Relaxed structures from a DFT study of atomic Cl adsorbed on Si-terminated CoSi2(111) precovered with 4.0 (Cp) per nm²

They can include metastable forms and reference structures, such as a clean host or a free molecule. Learned potentials proposed many of the starting structures, and made any amorphous part.

A slab (C30ClCo48H30Si96), relaxed in rev-vdW-DF2 with the first 72 atoms held:
205
Lattice="13.1029 0 0 -6.5515 11.3475 0 0 0 30" pbc="T T F"
Si 4.368 0 6
Si 10.919 0 6
Si 1.092 1.891 6
Si 7.643 1.891 6
Si -2.184 3.783 6
Si 4.368 3.783 6
Si 1.092 5.674 6
Si 7.643 5.674 6
Si -2.184 7.565 6
Si 4.368 7.565 6
Si -5.46 9.456 6
Si 1.092 9.456 6
Co 2.184 0 6.772
Co 8.735 0 6.772
Co -1.092 1.891 6.772
Co 5.46 1.891 6.772
Co 2.184 3.783 6.772
Co 8.735 3.783 6.772
Co -1.092 5.674 6.772
Co 5.459 5.674 6.772
Co -4.368 7.565 6.772
Co 2.184 7.565 6.772
Co -1.092 9.456 6.772
Co 5.459 9.456 6.772
Si 0 0 7.544
Si 6.551 0 7.544
Si 3.276 1.891 7.544
Si 9.827 1.891 7.544
Si 0 3.783 7.544
Si 6.551 3.783 7.544
Si -3.276 5.674 7.544
Si 3.276 5.674 7.544
Si 0 7.565 7.544
Si 6.551 7.565 7.544
Si -3.276 9.456 7.544
Si 3.276 9.456 7.544
Si 2.184 0 9.088
Si 8.735 0 9.088
Si -1.092 1.891 9.088
Si 5.46 1.891 9.088
Si 2.184 3.783 9.088
Si 8.735 3.783 9.088
Si -1.092 5.674 9.088
Si 5.459 5.674 9.088
Si -4.368 7.565 9.088
Si 2.184 7.565 9.088
Si -1.092 9.456 9.088
Si 5.459 9.456 9.088
Co 0 0 9.861
Co 6.551 0 9.861
Co 3.276 1.891 9.861
Co 9.827 1.891 9.861
Co 0 3.783 9.861
Co 6.551 3.783 9.861
Co -3.276 5.674 9.861
Co 3.276 5.674 9.861
Co 0 7.565 9.861
Co 6.551 7.565 9.861
Co -3.276 9.456 9.861
Co 3.276 9.456 9.861
Si 4.368 0 10.633
Si 10.919 0 10.633
Si 1.092 1.891 10.633
Si 7.643 1.891 10.633
Si -2.184 3.783 10.633
Si 4.368 3.783 10.633
Si 1.092 5.674 10.633
Si 7.643 5.674 10.633
Si -2.184 7.565 10.633
Si 4.368 7.565 10.633
Si -5.46 9.456 10.633
Si 1.092 9.456 10.633
Si 3.302 1.873 12.184
Si 9.858 1.916 12.155
Si -0.008 3.782 12.174
Si 6.534 3.793 12.167
Si -3.25 5.689 12.175
Si 3.282 5.663 12.177
Si -0.026 7.541 12.166
Si 6.538 7.569 12.179
Si 3.272 9.448 12.16
Si -3.267 9.459 12.181
Si -0.059 11.346 12.152
Si 6.508 11.346 12.172
Co 1.085 1.879 12.906
Co 7.632 1.898 12.929
Co 1.081 5.678 12.934
Co 7.646 5.692 12.923
Co 4.361 7.573 12.948
Co 1.029 9.418 12.907
Co 7.621 9.463 12.915
Co -2.173 3.781 13.01
Co 4.375 3.777 13.031
Co -2.166 7.582 13
Co 10.886 0.02 13.069
Co -2.175 11.33 13.073
Si 2.108 11.314 13.412
Si 2.173 3.767 13.615
Si 8.723 3.809 13.6
Si -4.393 11.34 13.638
Si 5.477 1.891 13.733
Si -1.085 5.691 13.735
Si 5.476 5.684 13.674
Si -4.367 7.588 13.666
Si 2.194 7.57 13.683
Si 5.458 9.448 13.707
Si -1.036 1.909 13.759
Si -1.094 9.455 13.823
Si 1.252 1.877 15.233
Si 1.224 5.649 15.21
Si 7.721 5.668 15.246
Si -5.46 9.48 15.219
Si 1.17 9.554 15.165
Si 7.724 2.025 15.257
Si -1.992 3.739 15.327
Si 4.346 7.531 15.279
Si -2.229 7.613 15.316
Si 11.191 0.089 15.379
Si -2.06 11.344 15.45
Si 4.529 3.745 15.453
Co 8.968 0.144 15.56
Co 8.91 3.821 15.85
Co 2.321 3.789 15.874
Co 5.554 5.692 15.938
Co -4.304 11.33 15.898
Co 5.642 1.859 16.006
Co -1.008 5.716 16.029
Co 2.218 7.607 16.015
Co 8.697 7.615 15.968
Co 5.433 9.413 16.002
Co -0.813 1.936 16.177
Si 0.103 7.575 16.335
Co -1.014 9.46 16.291
Si 6.92 0.061 16.648
Si 0.237 3.836 16.595
Si 6.578 7.579 16.592
Si 9.941 1.94 16.669
Si -3.228 5.723 16.68
Si 3.219 9.648 16.711
Si 3.367 1.865 16.786
Si 6.757 3.866 16.812
Si 3.34 5.704 16.78
Si -3.279 9.494 16.809
Si -6.42 11.229 16.808
C 8.329 7.569 18.029
C 1.258 8.122 17.971
C -0.259 8.438 18.088
C -0.857 1.717 18.23
C 1.958 9.483 18.223
Cl -0.508 5.029 18.346
C -0.463 9.833 18.299
C 0.846 10.568 18.331
C 9.211 6.351 18.414
C 10.747 1.775 18.495
C -4.014 8.822 18.533
C 12.719 0.318 18.632
H 7.387 7.482 18.631
H -0.939 7.722 18.556
H 4.434 5.013 18.744
C 3.627 5.769 18.735
H 1.535 7.318 18.66
H 7.99 1.813 18.791
C 3.539 2.05 18.759
H -0.319 2.512 18.753
H 3.829 3.114 18.768
H 5.719 3.205 18.843
C 6.712 3.686 18.792
H 8.614 5.5 18.771
H 4.915 7.656 18.795
H -4.666 9.626 18.909
H -1.312 10.207 18.867
H 10.412 2.687 19.012
H 5.579 1.098 19.084
C 10.443 0.491 19.162
H 2.51 9.415 19.172
C 4.967 11.013 19.189
H 0.955 11.235 19.197
H 0.508 0.275 19.27
C 7.737 2.739 19.299
C 4.146 7.055 19.281
C 4.542 1.162 19.399
H 1.392 2.379 19.415
C -3.008 6.903 19.468
C -3.09 8.251 19.548
H 9.461 0.241 19.559
C 2.32 1.839 19.571
H 4.969 10 19.596
H 2 4.457 19.653
C 2.581 5.371 19.718
C 6.737 4.791 19.796
H 6.096 5.669 19.781
H -2.371 6.278 20.096
H -2.523 8.865 20.249
C 3.956 0.492 20.43
C 3.502 7.338 20.447
C 2.573 0.914 20.539
C 8.274 3.221 20.454
C 2.531 6.292 20.72
C 7.635 4.483 20.774
H 9.048 2.74 21.054
H 3.674 8.209 21.081
H -2.106 11.124 21.092
H 1.867 0.56 21.291
H 7.854 5.093 21.65
H 1.875 6.256 21.589

A slab (C30ClCo48H30Si96), relaxed in rev-vdW-DF2 with the first 72 atoms held:
205
Lattice="13.1029 0 0 -6.5515 11.3475 0 0 0 30" pbc="T T F"
Si 4.368 0 6
Si 10.919 0 6
Si 1.092 1.891 6
Si 7.643 1.891 6
Si -2.184 3.783 6
Si 4.368 3.783 6
Si 1.092 5.674 6
Si 7.643 5.674 6
Si -2.184 7.565 6
Si 4.368 7.565 6
Si -5.46 9.456 6
Si 1.092 9.456 6
Co 2.184 0 6.772
Co 8.735 0 6.772
Co -1.092 1.891 6.772
Co 5.46 1.891 6.772
Co 2.184 3.783 6.772
Co 8.735 3.783 6.772
Co -1.092 5.674 6.772
Co 5.459 5.674 6.772
Co -4.368 7.565 6.772
Co 2.184 7.565 6.772
Co -1.092 9.456 6.772
Co 5.459 9.456 6.772
Si 0 0 7.544
Si 6.551 0 7.544
Si 3.276 1.891 7.544
Si 9.827 1.891 7.544
Si 0 3.783 7.544
Si 6.551 3.783 7.544
Si -3.276 5.674 7.544
Si 3.276 5.674 7.544
Si 0 7.565 7.544
Si 6.551 7.565 7.544
Si -3.276 9.456 7.544
Si 3.276 9.456 7.544
Si 2.184 0 9.088
Si 8.735 0 9.088
Si -1.092 1.891 9.088
Si 5.46 1.891 9.088
Si 2.184 3.783 9.088
Si 8.735 3.783 9.088
Si -1.092 5.674 9.088
Si 5.459 5.674 9.088
Si -4.368 7.565 9.088
Si 2.184 7.565 9.088
Si -1.092 9.456 9.088
Si 5.459 9.456 9.088
Co 0 0 9.861
Co 6.551 0 9.861
Co 3.276 1.891 9.861
Co 9.827 1.891 9.861
Co 0 3.783 9.861
Co 6.551 3.783 9.861
Co -3.276 5.674 9.861
Co 3.276 5.674 9.861
Co 0 7.565 9.861
Co 6.551 7.565 9.861
Co -3.276 9.456 9.861
Co 3.276 9.456 9.861
Si 4.368 0 10.633
Si 10.919 0 10.633
Si 1.092 1.891 10.633
Si 7.643 1.891 10.633
Si -2.184 3.783 10.633
Si 4.368 3.783 10.633
Si 1.092 5.674 10.633
Si 7.643 5.674 10.633
Si -2.184 7.565 10.633
Si 4.368 7.565 10.633
Si -5.46 9.456 10.633
Si 1.092 9.456 10.633
Si 3.321 1.811 12.148
Si 6.558 0.051 12.183
Si 9.801 1.916 12.175
Si 6.619 3.722 12.173
Si -0.068 3.807 12.171
Si 9.858 5.603 12.177
Si 3.267 5.732 12.159
Si 0.034 7.512 12.161
Si 6.536 7.594 12.177
Si 3.305 9.393 12.176
Si -3.296 9.493 12.186
Si 6.572 11.288 12.158
Co 4.413 3.755 12.838
Co 1.097 1.855 12.871
Co 7.667 5.648 12.898
Co -2.176 7.536 12.871
Co 1.11 9.438 12.903
Co 4.377 11.316 12.892
Co 4.402 0.002 13.127
Co 1.088 5.66 13.094
Co 7.645 9.449 13.132
Co 7.669 1.908 13.204
Co 10.886 3.754 13.193
Co 4.373 7.546 13.16
Si 2.228 3.727 13.3
Si 12.035 1.83 13.521
Si 5.498 5.625 13.496
Si -4.338 7.517 13.534
Si -1.056 9.399 13.49
Si 2.215 11.3 13.55
Si 2.165 0.052 13.73
Si -1.135 5.717 13.743
Si 5.425 9.504 13.738
Si 5.44 1.973 13.776
Si 2.146 7.616 13.762
Si 8.681 3.87 13.879
Si 4.157 4.056 15.099
Si 10.779 0.255 15.22
Si 0.919 2.154 15.182
Si 7.499 5.918 15.204
Si -2.292 7.842 15.166
Si 0.947 9.736 15.254
Si 4.204 0.42 15.411
Co 1.907 4.197 15.355
Si -5.675 9.843 15.449
Si 7.424 2.271 15.502
Si 10.669 4.1 15.502
Si 0.809 6.087 15.458
Si 4.134 7.926 15.495
Co 8.555 0.362 15.748
Co 11.825 2.212 15.713
Co 5.247 6.01 15.678
Co -4.546 7.896 15.745
Co -1.274 9.827 15.66
Co 2.042 0.37 16.008
Co -1.341 5.987 16.03
Co 5.275 9.787 16.002
Co 5.21 2.299 16.095
Co 1.971 7.89 16.058
Co 8.479 4.14 16.369
Si -3.4 9.734 16.44
Si 2.921 2.487 16.594
Si 6.191 4.242 16.587
Si 3.074 5.818 16.601
Si -3.505 6.108 16.603
Si 6.407 0.289 16.693
Si 9.728 2.1 16.715
Si -0.072 4.022 16.655
Si 6.418 7.79 16.683
Si 3.033 9.883 16.668
Si -0.205 0.446 16.761
Si -0.281 8.023 16.768
C 2.392 3.392 18.203
C 8.417 3.404 18.325
C 3 4.813 18.335
C 0.865 3.628 18.375
H 3.951 1.039 18.526
C 8.842 4.77 18.506
C 6.048 0.162 18.632
C 9.585 2.513 18.631
H 7.408 3.063 18.56
H -2.904 7.871 18.632
H 6.33 10.35 18.63
C 0.04 0.071 18.706
H 4.034 4.757 18.701
H -0.489 6.705 18.666
C -0.623 7.804 18.696
C 6.339 7.853 18.66
H 5.61 8.685 18.745
H -0.809 10.454 18.684
H -4.243 11.159 18.727
H 0.363 2.746 18.793
H 8.131 5.553 18.769
Cl 3.34 9.812 18.807
C 4.942 1.099 18.962
H 2.718 2.824 19.094
C 10.618 3.43 19.141
C 10.194 4.719 19.077
C -1.992 8.167 19.146
H -4.808 8.945 19.113
C 1.43 0.218 19.224
H 9.38 1.597 19.195
C 2.03 5.479 19.248
H 4.785 6.3 19.214
C 0.85 4.818 19.273
H -2.353 5.6 19.394
C 5.765 6.711 19.416
C 7.607 8.148 19.384
H -1.518 3.094 19.503
C 7.108 0.513 19.595
H 11.225 0.716 19.741
H 1.344 8.331 19.724
C 0.261 8.386 19.742
H 1.497 11.324 19.669
C 12.309 0.7 19.76
H 2.246 6.404 19.781
H -0.02 5.116 19.861
C 5.348 1.932 19.97
C -1.907 8.861 20.319
C 1.396 0.859 20.425
C 6.689 1.56 20.367
H 4.756 2.729 20.421
C 7.743 7.28 20.423
C 6.59 6.391 20.45
C -0.509 8.982 20.694
C 0.015 1.154 20.759
H -2.747 9.261 20.888
H 2.26 1.091 21.049
H 8.578 7.244 21.121
H 7.265 2.045 21.155
H 6.417 5.613 21.194
H -0.143 9.498 21.581
H -0.316 1.644 21.675

A slab (C30ClCo48H30Si96), relaxed in rev-vdW-DF2 with the first 72 atoms held:
205
Lattice="13.1029 0 0 -6.5515 11.3475 0 0 0 30" pbc="T T F"
Si 4.368 0 6
Si 10.919 0 6
Si 1.092 1.891 6
Si 7.643 1.891 6
Si -2.184 3.783 6
Si 4.368 3.783 6
Si 1.092 5.674 6
Si 7.643 5.674 6
Si -2.184 7.565 6
Si 4.368 7.565 6
Si -5.46 9.456 6
Si 1.092 9.456 6
Co 2.184 0 6.772
Co 8.735 0 6.772
Co -1.092 1.891 6.772
Co 5.46 1.891 6.772
Co 2.184 3.783 6.772
Co 8.735 3.783 6.772
Co -1.092 5.674 6.772
Co 5.459 5.674 6.772
Co -4.368 7.565 6.772
Co 2.184 7.565 6.772
Co -1.092 9.456 6.772
Co 5.459 9.456 6.772
Si 0 0 7.544
Si 6.551 0 7.544
Si 3.276 1.891 7.544
Si 9.827 1.891 7.544
Si 0 3.783 7.544
Si 6.551 3.783 7.544
Si -3.276 5.674 7.544
Si 3.276 5.674 7.544
Si 0 7.565 7.544
Si 6.551 7.565 7.544
Si -3.276 9.456 7.544
Si 3.276 9.456 7.544
Si 2.184 0 9.088
Si 8.735 0 9.088
Si -1.092 1.891 9.088
Si 5.46 1.891 9.088
Si 2.184 3.783 9.088
Si 8.735 3.783 9.088
Si -1.092 5.674 9.088
Si 5.459 5.674 9.088
Si -4.368 7.565 9.088
Si 2.184 7.565 9.088
Si -1.092 9.456 9.088
Si 5.459 9.456 9.088
Co 0 0 9.861
Co 6.551 0 9.861
Co 3.276 1.891 9.861
Co 9.827 1.891 9.861
Co 0 3.783 9.861
Co 6.551 3.783 9.861
Co -3.276 5.674 9.861
Co 3.276 5.674 9.861
Co 0 7.565 9.861
Co 6.551 7.565 9.861
Co -3.276 9.456 9.861
Co 3.276 9.456 9.861
Si 4.368 0 10.633
Si 10.919 0 10.633
Si 1.092 1.891 10.633
Si 7.643 1.891 10.633
Si -2.184 3.783 10.633
Si 4.368 3.783 10.633
Si 1.092 5.674 10.633
Si 7.643 5.674 10.633
Si -2.184 7.565 10.633
Si 4.368 7.565 10.633
Si -5.46 9.456 10.633
Si 1.092 9.456 10.633
Si -0.006 0.013 12.162
Si 3.279 1.901 12.171
Si 9.86 1.898 12.19
Si -0.013 3.791 12.164
Si 6.54 3.779 12.174
Si 9.835 5.648 12.184
Si 3.274 5.684 12.166
Si 6.55 7.547 12.163
Si -0.01 7.596 12.171
Si -3.257 9.449 12.181
Si 3.3 9.469 12.18
Si 0.011 11.34 12.168
Co 4.375 0.006 12.937
Co 7.657 1.898 12.915
Co 1.058 5.709 12.923
Co 4.386 7.549 12.941
Co 7.629 9.463 12.885
Co 10.952 0.023 13.006
Co 1.061 1.893 12.963
Co -2.151 3.773 13.023
Co 4.367 3.808 13.013
Co 7.624 5.658 12.972
Co -2.173 7.546 12.977
Co 1.112 9.46 12.964
Si 2.192 0.004 13.641
Si 2.148 3.809 13.563
Si 8.731 7.563 13.603
Si 8.748 0.006 13.659
Si 5.48 1.884 13.659
Si 8.739 3.771 13.681
Si 2.189 7.58 13.694
Si -1.078 9.458 13.707
Si 5.47 9.461 13.701
Si -1.072 1.896 13.837
Si -1.103 5.68 13.771
Si 5.479 5.664 13.796
Si -5.43 9.477 15.141
Si 7.683 1.89 15.239
Si 1.073 5.692 15.183
Si 4.388 7.564 15.175
Si 4.408 0.002 15.282
Si 1.155 1.822 15.286
Si 4.53 3.724 15.348
Si -2.119 3.773 15.346
Si 7.688 5.584 15.303
Si -2.131 7.527 15.322
Si 1.095 9.437 15.306
Si 4.505 11.331 15.341
Co 2.272 3.779 15.79
Co -4.362 7.561 15.85
Co 5.547 1.825 15.922
Co -4.336 11.312 15.915
Co 2.276 11.339 15.923
Co 8.813 3.749 15.958
Co 2.23 7.508 16.023
Co 5.524 9.383 16.044
Co -1.112 9.467 16.044
Co -1.062 5.687 16.137
Co -0.987 1.896 16.316
Co 5.512 5.648 16.267
Si 3.267 5.628 16.427
Si 6.642 7.567 16.446
Si 0.192 3.797 16.516
Si -3.313 9.44 16.521
Si 9.832 1.865 16.62
Si 3.335 1.894 16.741
Si 0.069 7.626 16.744
Si 3.279 9.489 16.687
Si 0.13 11.341 16.744
Si -6.429 11.226 16.805
Si 6.671 3.675 16.906
Si 9.775 5.735 16.853
C 3.234 6.998 17.998
C 5.381 8.296 17.986
C 4.439 6.014 18.055
C 5.7 6.771 18.057
C -1.154 9.478 18.133
C 3.843 8.412 18.186
C -0.485 1.706 18.302
Cl -0.228 4.94 18.349
H 1.829 1.657 18.445
C 11.16 1.877 18.394
H 7.887 1.446 18.641
C -0.375 8.22 18.552
H -2.149 9.487 18.619
C -0.301 10.678 18.555
C -0.163 0.298 18.744
C 2.869 1.933 18.669
H 0.149 2.501 18.7
H 10.784 2.865 18.675
H 4.347 5.158 18.729
H 2.461 6.736 18.728
H 5.972 8.844 18.727
H 5.525 2.718 18.809
H 8.39 5.372 18.75
C 9.333 5.955 18.794
H 6.466 6.46 18.776
H -4.644 8.07 18.773
C 6.502 3.232 18.87
H 5.706 0.152 19.044
H -0.992 7.44 19.02
C 10.666 0.68 19.097
H 2.464 4.125 19.113
C 7.61 2.313 19.238
H 3.595 8.796 19.191
H 0.759 0.13 19.315
C -4.013 7.345 19.282
H -2.996 11.217 19.331
C 5.131 11.155 19.316
H 9.63 0.523 19.377
C 2.915 3.194 19.45
C 0.728 8.74 19.393
C 0.781 10.09 19.375
C 3.488 0.93 19.569
C -2.878 5.384 19.838
H 5.028 10.21 19.844
H 10.559 4.352 19.863
H 1.505 10.69 19.929
C 6.516 4.234 19.973
H 1.403 8.099 19.962
H 5.776 5.013 20.122
C 8.21 2.751 20.38
C -3.316 7.55 20.435
C 3.517 2.95 20.649
C 3.882 1.546 20.72
C 7.516 3.934 20.847
C -2.61 6.329 20.781
H 9.066 2.294 20.877
H -3.291 8.475 21.012
H 3.696 3.677 21.441
H 4.383 1.073 21.564
H -1.984 6.194 21.663
H 7.761 4.487 21.753

A slab (C30Co48H30Si96), relaxed in rev-vdW-DF2 with the first 72 atoms held:
204
Lattice="13.1029 0 0 -6.5515 11.3475 0 0 0 30" pbc="T T F"
Si 4.368 0 6
Si 10.919 0 6
Si 1.092 1.891 6
Si 7.643 1.891 6
Si -2.184 3.783 6
Si 4.368 3.783 6
Si 1.092 5.674 6
Si 7.643 5.674 6
Si -2.184 7.565 6
Si 4.368 7.565 6
Si -5.46 9.456 6
Si 1.092 9.456 6
Co 2.184 0 6.772
Co 8.735 0 6.772
Co -1.092 1.891 6.772
Co 5.46 1.891 6.772
Co 2.184 3.783 6.772
Co 8.735 3.783 6.772
Co -1.092 5.674 6.772
Co 5.459 5.674 6.772
Co -4.368 7.565 6.772
Co 2.184 7.565 6.772
Co -1.092 9.456 6.772
Co 5.459 9.456 6.772
Si 0 0 7.544
Si 6.551 0 7.544
Si 3.276 1.891 7.544
Si 9.827 1.891 7.544
Si 0 3.783 7.544
Si 6.551 3.783 7.544
Si -3.276 5.674 7.544
Si 3.276 5.674 7.544
Si 0 7.565 7.544
Si 6.551 7.565 7.544
Si -3.276 9.456 7.544
Si 3.276 9.456 7.544
Si 2.184 0 9.088
Si 8.735 0 9.088
Si -1.092 1.891 9.088
Si 5.46 1.891 9.088
Si 2.184 3.783 9.088
Si 8.735 3.783 9.088
Si -1.092 5.674 9.088
Si 5.459 5.674 9.088
Si -4.368 7.565 9.088
Si 2.184 7.565 9.088
Si -1.092 9.456 9.088
Si 5.459 9.456 9.088
Co 0 0 9.861
Co 6.551 0 9.861
Co 3.276 1.891 9.861
Co 9.827 1.891 9.861
Co 0 3.783 9.861
Co 6.551 3.783 9.861
Co -3.276 5.674 9.861
Co 3.276 5.674 9.861
Co 0 7.565 9.861
Co 6.551 7.565 9.861
Co -3.276 9.456 9.861
Co 3.276 9.456 9.861
Si 4.368 0 10.633
Si 10.919 0 10.633
Si 1.092 1.891 10.633
Si 7.643 1.891 10.633
Si -2.184 3.783 10.633
Si 4.368 3.783 10.633
Si 1.092 5.674 10.633
Si 7.643 5.674 10.633
Si -2.184 7.565 10.633
Si 4.368 7.565 10.633
Si -5.46 9.456 10.633
Si 1.092 9.456 10.633
Si 6.558 0.053 12.183
Si 3.321 1.809 12.151
Si 9.801 1.921 12.174
Si 6.617 3.726 12.174
Si -0.064 3.809 12.173
Si 9.86 5.601 12.181
Si 3.265 5.72 12.155
Si 0.035 7.511 12.164
Si 6.541 7.584 12.173
Si 3.303 9.39 12.183
Si -3.298 9.488 12.187
Si 6.57 11.283 12.159
Co 4.409 3.753 12.839
Co 1.098 1.848 12.87
Co 7.672 5.644 12.906
Co -2.177 7.535 12.873
Co 1.114 9.44 12.895
Co 4.368 11.314 12.879
Co 1.092 5.662 13.102
Co 4.373 7.536 13.118
Co 7.638 9.441 13.123
Co -2.149 11.342 13.12
Co 7.673 1.914 13.197
Co 10.892 3.753 13.197
Si 2.223 3.723 13.316
Si 12.035 1.825 13.514
Si 5.498 5.622 13.502
Si -4.338 7.518 13.548
Si -1.054 9.397 13.49
Si 2.208 11.306 13.551
Si 2.166 0.039 13.725
Si -1.131 5.72 13.749
Si 5.421 9.5 13.735
Si 5.441 1.966 13.766
Si 2.144 7.616 13.774
Si 8.687 3.871 13.886
Si 4.168 4.059 15.106
Si 10.779 0.254 15.198
Si 0.926 2.168 15.185
Si 7.507 5.912 15.22
Si -2.306 7.844 15.176
Si 0.948 9.729 15.235
Si 4.19 0.416 15.412
Co 1.926 4.201 15.375
Si 4.141 7.917 15.431
Si 7.406 9.835 15.444
Si 7.432 2.279 15.501
Si 10.676 4.108 15.508
Si 0.826 6.092 15.469
Co -1.277 2.216 15.698
Co 5.258 6.012 15.69
Co -1.284 9.818 15.657
Co 8.552 0.364 15.754
Co -4.553 7.898 15.764
Co 2.019 0.367 16.001
Co -1.33 5.994 16.033
Co 5.244 9.783 16.011
Co 5.22 2.293 16.065
Co 1.993 7.894 16.093
Co 8.497 4.141 16.389
Si -3.421 9.754 16.483
Si 2.941 2.459 16.605
Si 6.197 4.228 16.608
Si 3.091 5.824 16.627
Si -3.494 6.116 16.622
Si 3.036 9.858 16.635
Si 6.389 0.288 16.676
Si 9.737 2.093 16.709
Si -0.065 4.025 16.655
Si 6.401 7.808 16.702
Si -0.22 0.436 16.755
Si -0.268 8.023 16.762
C 2.406 3.375 18.207
C 8.455 3.391 18.348
C 0.878 3.627 18.371
C 3.024 4.791 18.355
C 8.911 4.746 18.535
H 6.796 10.327 18.485
C 6.095 0.05 18.607
H 3.967 0.844 18.636
C 9.61 2.477 18.631
H 7.442 3.064 18.59
H -0.715 10.329 18.622
H 4.062 4.731 18.712
H -0.334 6.715 18.657
C -0.495 7.811 18.697
C 6.311 7.911 18.685
C 6.417 11.345 18.679
H 0.376 2.742 18.781
H 8.22 5.542 18.816
H -2.777 7.825 18.806
H 5.615 8.77 18.765
C 4.971 0.915 19.047
H 4.214 10.877 19.047
H 2.725 2.809 19.106
C 10.668 3.363 19.133
C 10.271 4.663 19.082
H -4.794 8.949 19.123
H 9.414 1.559 19.187
H 4.74 6.371 19.229
C 0.872 4.801 19.288
C 2.061 5.446 19.28
C -1.834 8.12 19.264
H 1.879 0.768 19.415
H -2.253 5.531 19.394
C 5.728 6.767 19.43
C 7.6 8.168 19.392
C 5.138 11.303 19.437
C 7.2 0.407 19.516
H -1.476 2.996 19.49
H 1.617 11.256 19.503
C 0.818 0.643 19.622
H 1.537 8.39 19.562
C 0.455 8.401 19.681
H 2.282 6.358 19.836
H 0.004 5.098 19.879
C 5.403 1.721 20.062
C 6.788 1.4 20.356
C 6.569 6.404 20.436
C 7.738 7.271 20.406
C -1.673 8.774 20.451
H 4.809 2.473 20.584
C 11.883 0.516 20.663
C -0.254 8.934 20.714
C 0.167 0.932 20.783
H 7.391 1.885 21.125
H 8.587 7.201 21.086
H -2.473 9.129 21.101
H 6.398 5.608 21.161
H 11.128 0.633 21.44
H 0.165 9.437 21.585
H 0.611 1.386 21.67
